Calculated properties

With HSE06 ΔSCF on r2SCAN+rVV10 geometries, we obtain for a Cl atom (bonded to Ge of the surface) of the adsorbed product of the step TiCl4 → TiCl3* + Cl* on bare Ge(100) in the p(2×2) buckled-dimer reconstruction (coverage 0.78 per nm²) (remark: its lab check passed, but had no case like this; the product may have lower forms) a core-level Cl 2p3/2 binding energy (from the vacuum level of the adsorbate-free surface, calibrated to one measured line) of 202.94 eV.